1. NiPt [P3m1], (112̄0) slab, 8.0 Å thick layer: hybrid DFT (HSE06) magnetic moment 0.76 μB/atom
2. DyIr₂Si₂ [I4/mmm], (100) slab, 8.1 Å thick layer: DFT-PBEsol magnetic moment 0.93 μB/atom
3. corundum-type V2O3 [R-3c], (11-20) surface, 7.2 Å film: DFT (r2SCAN) (remark: doubtful: the cells may be in different spin or electronic states, so their differences needn't come from the stated change) magnetic moment 0.20 μB/atom
4. PdFeCu₃Ni₂ [P1]: DFT-PBEsol magnetic moment 0.55 μB/atom
5. Co₃AuN [Pm3̄m]: DFT (LDA) magnetic moment 0.80 μB/atom
6. Tl₂ReCl₆ [Fm3̄m]: hybrid DFT (HSE06) (remark: not the ground state) magnetic moment 0.33 μB/atom
7. Co₃Pt₄Ni₂, (100)-oriented film, film thickness ~8 Å, plane indexed on the ordered lattice, Pd replacing the outermost Pt atoms: DFT-PBEsol magnetic moment 0.96 μB/atom
8. NiSbO₄ [I4₁md]: vdW-DF-C09 magnetic moment 0.16 μB/atom
9. CoNi₃Al₃ [Imm2], (100) slab, 5.3 Å thick layer: hybrid DFT (HSE06) (remark: doubtful: the cells may be in different spin or electronic states, so their differences needn't come from the stated change) magnetic moment 0.38 μB/atom
10. Rh3Co4 [R3m]: DFT-PBEsol magnetic moment 1.07 μB/atom
11. RuCo₂Ni₃Al₆ [P2/m], (100) slab, 18.1 Å thick layer: MS-PBEl magnetic moment 0.09 μB/atom
12. CrGeO4 [I41md]: DFT-PBEsol magnetic moment 0.33 μB/atom
13. ScFe6Ge4 [R-3m], (0001) surface, 19.6 Å film: DFT (r2SCAN) (remark: not the ground state) magnetic moment 1.44 μB/atom
14. MnPd₄ [I4/m], (110) slab, 12.9 Å thick layer: DFT-PBEsol (remark: not the ground state) magnetic moment 0.93 μB/atom
15. Mn₂FeCo, (112̄0)-oriented film, approx. thickness 7 Å, Ni instead of the outermost Mn: DFT (LDA) (remark: doubtful) magnetic moment 0.77 μB/atom
16. Co₃Ag₂Al [C2/m], (100) slab, 16.2 Å thick layer: DFT (r2SCAN) (remark: doubtful: the cells may differ in a second way, such as a distortion that only some of them made, so their differences needn't come from the stated change) magnetic moment 0.88 μB/atom